Calculated properties

RPBE predicts that an individual Sn adatom at the Rh(111) B-step with triangular microfacets (remark: the same calculation in r2SCAN+rVV10 missed its lab check on barriers) has a diffusion barrier for hops on the terrace above the step of 0.115 eV, an energy barrier for hops parallel to the step, at its lower edge of 0.377 eV, an interlayer hopping barrier E$_{a}$, upper step edge → lower terrace of 0.485 eV, an additional step-edge barrier for hopping down, taken as descent saddle energy minus terrace saddle energy of 0.456 eV, an interlayer diffusion barrier by the exchange (push-out) mechanism, from the upper step edge of 0.557 eV and an E$_{ES}$ (exchange), descent saddle relative to terrace saddle of 0.527 eV.
RPBE predicts that Fe adatom at a close-packed Mo(110) step (remark: the same calculation in r2SCAN+rVV10 missed its lab check on barriers) has a diffusion barrier for hops on the terrace above the step of 0.408 eV, an energy barrier for hops parallel to the step, at its lower edge of 0.452 eV, an interlayer hopping barrier E$_{a}$, upper step edge → lower terrace of 0.854 eV, an additional step-edge barrier for hopping down, taken as descent saddle energy minus terrace saddle energy of 0.693 eV, an interlayer diffusion barrier by the exchange (push-out) mechanism, from the upper step edge of 0.830 eV and an E$_{ES}$ (exchange), descent saddle relative to terrace saddle of 0.668 eV.
GGA-PBEsol predicts that a single Bi adatom at an A step (with a square microfacet) of Au(111) (remark: the same calculation in r2SCAN+rVV10 missed its lab check on barriers) has a diffusion barrier for hops on the terrace above the step of 0.141 eV, an energy barrier for hops parallel to the step, at its lower edge of 0.550 eV, an interlayer hopping barrier E$_{a}$, upper step edge → lower terrace of 0.481 eV, an additional step-edge barrier for hopping down, taken as descent saddle energy minus terrace saddle energy of 0.141 eV, an interlayer diffusion barrier by the exchange (push-out) mechanism, from the upper step edge of 0.091 eV and an E$_{ES}$ (exchange), descent saddle relative to terrace saddle of -0.248 eV.
GGA-PBEsol predicts that a single Ir adatom at an A step (with a square microfacet) of Re(0001) (remark: the same calculation in r2SCAN+rVV10 missed its lab check on barriers) has a diffusion barrier for hops on the terrace above the step of 0.689 eV, an energy barrier for hops parallel to the step, at its lower edge of 1.402 eV, an interlayer hopping barrier E$_{a}$, upper step edge → lower terrace of 1.052 eV, an additional step-edge barrier for hopping down, taken as descent saddle energy minus terrace saddle energy of 0.148 eV, an interlayer diffusion barrier by the exchange (push-out) mechanism, from the upper step edge of 0.696 eV and an E$_{ES}$ (exchange), descent saddle relative to terrace saddle of -0.208 eV.
r2SCAN+rVV10 gives a single W adatom at an A step (with a square microfacet) of Hf(0001) (remark: this method missed its lab check on barriers; the adatom is metastable, as it's lower once it enters or rearranges the surface; it may sink or react before it hops; the slab's magnetism may be an artefact) a diffusion barrier for hops on the terrace above the step of 0.171 eV and an energy barrier for hops parallel to the step, at its lower edge of 1.045 eV.
r2SCAN+rVV10 predicts that a single Ti adatom at an A step (with a square microfacet) of Co(0001) (remark: this method missed its lab check on barriers) has a diffusion barrier for hops on the terrace above the step of 0.125 eV, an energy barrier for hops parallel to the step, at its lower edge of 0.113 eV, an interlayer hopping barrier E$_{a}$, upper step edge → lower terrace of 0.825 eV, an additional step-edge barrier for hopping down, taken as descent saddle energy minus terrace saddle energy of 1.117 eV, an interlayer diffusion barrier by the exchange (push-out) mechanism, from the upper step edge of 0.386 eV and an E$_{ES}$ (exchange), descent saddle relative to terrace saddle of 0.678 eV.
r2SCAN+rVV10 gives Pt adatom at a close-packed V(110) step (remark: this method missed its lab check on barriers) a diffusion barrier for hops on the terrace above the step of 0.527 eV, an energy barrier for hops parallel to the step, at its lower edge of 0.484 eV, an interlayer hopping barrier E$_{a}$, upper step edge → lower terrace of 1.468 eV, an additional step-edge barrier for hopping down, taken as descent saddle energy minus terrace saddle energy of 1.151 eV, an interlayer diffusion barrier by the exchange (push-out) mechanism, from the upper step edge of 0.289 eV and an E$_{ES}$ (exchange), descent saddle relative to terrace saddle of -0.029 eV.
r2SCAN+rVV10 predicts that a single Ir adatom at an A step (with a square microfacet) of Pt(111) (remark: this method missed its lab check on barriers; functionals disagree on its spin; the slab's magnetism may be an artefact) has a diffusion barrier for hops on the terrace above the step of 0.282 eV, an energy barrier for hops parallel to the step, at its lower edge of 1.043 eV, an interlayer hopping barrier E$_{a}$, upper step edge → lower terrace of 0.512 eV, an additional step-edge barrier for hopping down, taken as descent saddle energy minus terrace saddle energy of -0.112 eV, an interlayer diffusion barrier by the exchange (push-out) mechanism, from the upper step edge of 0.136 eV and an E$_{ES}$ (exchange), descent saddle relative to terrace saddle of -0.488 eV.